First-principles data

Calculations on hexagonal VTiB4 (space group P6/mmm) with phonons alone in r²SCAN, at 300 K yield a r2SCAN electron mean free path at 300 K of 12.3 nm.

Calculations on CaLu2O4 (space group P2/m) with HSE06 yield a net magnetization of 0.0 μ_B/atom.

With r²SCAN+rVV10, for the best-conducting or the mean polarisation, we obtain for orthorhombic AcTe3 (space group Cmcm) (wavelength: 633, thickness: 10) (remark: above a zero of ε1 at 2.78 eV that is too damped to count) an energy of the first plasmon for the polarisation of highest conductivity or averaged over polarisations of 14.72 eV.

With Boltzmann equation in r²SCAN, we obtain for AcAs (space group Fm-3m) (temperature: 300) an average lattice thermal conductivity at 300 K from the Boltzmann transport equation with r2SCAN of 10.05 W/m-K, a r2SCAN BTE phonon thermal conductivity κph in the direction of poorest heat conduction at 300 K of 10.05 W/m-K, a r2SCAN Boltzmann-transport lattice thermal conductivity anisotropy (highest/lowest direction) at 300 K of 1.00, a mean phonon Γ/ω at 300 K (r2SCAN BTE) of 0.80 % and a proportion of κL due to wave-like phonon tunnelling at 300 K (Boltzmann equation, r2SCAN) of 0.00 %.

With r²SCAN, we obtain for CdZn2TeBr4 (space group I-4m2) a bulk modulus of 12 GPa.

Calculations on Sn2GeTe3 (space group P3m1) with r²SCAN+rVV10 yield a net magnetization of 0.0 μ_B/atom.

Calculations on orthorhombic BaKP (space group Pnma) with HSE06 yield a calculated bandgap of 1.6 eV.

With r²SCAN, we obtain for orthorhombic ordered Na0.5Li1.5BeF4 (space group Ima2) a volumetric mass density of 2.62 g/cm3, an energy above the convex hull of competing phases of 38 meV/atom and a cohesive energy per atom of 4.73 eV atom⁻¹.

Calculations on orthorhombic Pb2Sb2O7 (space group Ima2) with r²SCAN, quasi-harmonic to first order yield a r2SCAN-calculated average linear thermal expansivity at T = 300 K of 4.3 ×10⁻⁶ K⁻¹, a r2SCAN average linear TEC in the range 300–1000 K of 5.3 ×10⁻⁶ K⁻¹, a r2SCAN Grüneisen parameter γ at 300 K of 0.68 and a constant-volume thermal pressure coefficient at 300 K from the r2SCAN functional of 1.58 MPa/K.

Calculations on the (111) surface of BaSiC (space group F-43m) with r²SCAN yield an E_surf of 0.4 J/m^2.

Calculations on a (11-3)-oriented surface of monoclinic V3B8 (space group C2/m) with r²SCAN yield an E_surf of 2.5 J/m^2.

With r²SCAN, we obtain for a (110)-oriented surface of tetragonal AlZnON (space group I4_1md) an E_surf of 1.0 J/m^2.